Computed values

In4Se3S [No. 156] by r2SCAN+rVV10 → electron band mass 0.12 m_e
GeSi2 [No. 119], uniaxial strain ∥ [001]: +2%, transverse dimensions constant by GGA-PBEsol → electron band mass 0.27 m_e
BN (boron nitride) [No. 42], uniaxial strain ∥ [010]: -3% by LDA → electron band mass 0.45 m_e
Ba2ZrTiO6 [No. 225], uniaxial strain ∥ [110]: +1% by r²SCAN (remark: doubtful: the result may have an error that comes from the set-up or the analysis) → electron band mass 0.67 m_e
CsLuC2O6 [C2/c] by r2SCAN+D4 → electron band mass 1.06 m_e
MnSiO3 (manganese(II) metasilicate) [No. 148] by LDA+U → electron band mass 0.40 m_e
B2NP [No. 12] by PBE+D3(BJ) → electron band mass 0.23 m_e
SnGeS2 [No. 26], keeping the SnGeSe2 lattice by MS2 (remark: doubtful) → electron band mass 0.36 m_e
TiSn2Si3O12 [No. 3], (100) biaxial strain, ε = -1% by GGA-PBEsol → electron band mass 0.82 m_e
Pb2AlNbO6 [No. 123] by LAK → electron band mass 0.46 m_e
orthorhombic SiSe2 [Ibam], -1.5% biaxial strain in the (100) plane by rev-vdW-DF2 → electron band mass 0.55 m_e
Zn3HgSe4 [No. 6], ε_biax = -1.5% in the (010) plane, all other strains zero by GGA-PBEsol → electron band mass 0.06 m_e